Relaxed structures from a DFT study of the gas-phase ligand exchange Ir(hfac)(CO)2 + Zn(C2H5)2 → Ir(C2H5)(CO)2 + Zn(C2H5)(hfac); hfac: hexafluoroacetylacetonate

They can include metastable forms and fragments. Learned potentials proposed many of the starting structures.

A free molecule (7 C, 6 F, 6 H, 2 O and 1 Zn atoms, singlet), relaxed in ωB97X-D3(BJ):
22
pbc="F F F"
Zn -1.207 0.342 0.342
C -2.961 0.449 1.188
H -3.727 0.38 0.395
H -3.074 1.46 1.616
C -3.207 -0.618 2.264
H -2.474 -0.55 3.084
H -4.21 -0.522 2.715
H -3.132 -1.639 1.854
O 0.335 -0.894 0.607
C 1.429 -0.86 -0.012
C 1.823 0.036 -1.015
H 2.809 -0.06 -1.46
C 0.969 1.056 -1.453
O -0.198 1.313 -1.054
C 1.46 2.02 -2.559
F 2.701 1.729 -2.981
F 0.638 1.959 -3.616
F 1.463 3.279 -2.098
C 2.419 -1.963 0.436
F 3.571 -1.932 -0.252
F 1.865 -3.172 0.262
F 2.708 -1.814 1.737

The products' complex (11 C, 6 F, 11 H, 1 Ir, 4 O and 1 Zn atoms, singlet), relaxed in ωB97X-D3(BJ):
34
pbc="F F F"
Ir -0.141 1.849 -0.527
C -0.961 1.919 -2.162
O -1.516 1.966 -3.162
C 1.48 2.789 -1.1
O 2.428 3.301 -1.463
O 1.457 -0.748 0.471
C 1.122 -1.015 1.642
C 0.706 -0.135 2.656
H 0.563 -0.539 3.655
C 0.516 1.236 2.478
O 0.546 1.928 1.427
C 0.216 2.1 3.729
F -0.989 2.678 3.598
F 1.135 3.069 3.849
F 0.211 1.391 4.868
C 1.235 -2.524 1.991
F 0.431 -3.226 1.171
F 0.88 -2.806 3.254
F 2.492 -2.949 1.808
Zn 0.69 -0.323 -1.368
C -1.826 0.8 0.184
H -2.706 1.451 0.022
H -1.723 0.719 1.279
C -2.131 -0.59 -0.392
H -2.261 -0.571 -1.487
H -1.332 -1.322 -0.17
H -3.054 -1.017 0.034
C 0.841 -1.483 -2.941
H 0.579 -2.504 -2.612
H 1.905 -1.527 -3.231
C -0.024 -1.064 -4.135
H -1.095 -1.026 -3.875
H 0.076 -1.763 -4.985
H 0.247 -0.063 -4.508
